Computed values

Task: estimate the HSE06 result for PtIn2 (space group Fm-3m, cubic) (remark: not checked against measurements).
Answer: Sharvin conductance per unit area through the (001) plane 0.806 ×10¹⁵ S/m², Sharvin conductance per unit area through the (110) plane 0.772 ×10¹⁵ S/m², Sharvin conductance per unit area through the (111) plane 0.812 ×10¹⁵ S/m² and ballistic conductance per area, mean over all planes 0.796 ×10¹⁵ S/m²

Task: estimate the ωB97X-D3(BJ) result for the gas-phase oxidative addition Ir(C2H4)(acac) + NH3 → IrH(C2H4)(acac)(NH2) (acac: acetylacetonate).
Answer: net charge on the Ir atom in reactant 1 by Hirshfeld partitioning 0.18 e, reacting N-H bond distance in reactant 2 1.01 Å, Mayer bond order of the second reactant's reacting nitrogen–hydrogen bond 1.00 and Hirshfeld charge of the nitrogen atom in the second reactant -0.33 e

Task: estimate the ωB97M-V/C-PCM//B3LYP-D4 result for the H2SO4-facilitated splitting of the Si–N linkage of Si(NH2)3-NH2 (a molecular model of silicon nitride) by water in aqueous media (1 M pre-complexed etchant, +3 explicit H2O, associative route) (remark: this method missed its lab check).
Answer: G_rel of the 4th TS (Si–N bond-breaking step, 25 °C, separated reactants as reference) -74.9 kJ mol⁻¹ and ΔG(separated reactants → product complex) at 25 °C -179.0 kJ mol⁻¹

Q: What does ωB97M(2)//PBE0-D3(BJ) give for the gas-phase reaction [IrCl(CO)2]2 → 2 IrCl(CO)2 (remark: not checked against measurements)?
A: The ΔH_298K of dissociation is 247.2 kJ mol⁻¹.

Q: What does HSE06 on r²SCAN+rVV10 geometries give for a substrate-free HfO2 film with a thickness of 6 cation layers, cut parallel to the (001) plane of the polar Pca21 crystal (polar axis along c, uptake of 1 NH3 per face per 26 Å² cell, face polarity as cut) (remark: not checked against measurements; the film left that phase as it relaxed, and what it became depends on the search; rough, as the bare film leaves this phase)?
A: The total-energy change on adsorption per NH3 added to the pristine slab (negative if stabilizing) is -0.820 eV.

Task: estimate the PBEsol result for a 6-atom Zn cluster on bare TiN(111), ending in Ti (lowest flat-lying form) (remark: the slab's magnetism may be an artefact).
Answer: min. d(Zn–Zn), intracluster 2.63 Å, minimum distance to surface Ti atoms 2.52 Å, net atomic charge summed over the cluster, Bader method -2.66 e, net Hirshfeld spin moment of the cluster 0.0 μB and adhesion energy of the cluster to the support, without cluster relaxation energy (positive = attractive) 11.04 eV

Task: estimate the HSE06-D3(BJ)//r²SCAN+rVV10 result for the etch reaction MgO(s) + 2 CH3COOH(g) → Mg(CH3COO)2(g) + H2O(g) of MgO (bulk) (space group Fm-3m) (remark: only r2SCAN+rVV10 has a lab check's verdict).
Answer: overall reaction energy per atom removed 1.22 eV

Q: What does r2SCAN give for a Zn atom (bonded to 4 O; 3.23 Å from the defect) at an O vacancy holding one H (charge +1; as H on metal; the missing O was bonded to 3 Ga; nearest metals Ga at 1.7 Å, Ga at 2.7 Å, Zn at 3.2 Å, Ga at 3.3 Å and Zn at 3.5 Å) in amorphous InGaZnO_x (In/Ga/Zn molar ratio 1/2/1) (remark: such values missed their lab check; a learned potential made the glass)?
A: The ⁶⁷Zn quadrupolar coupling constant C_Q is 25.1 MHz and the asymmetry parameter η of the electric field gradient tensor is 0.64.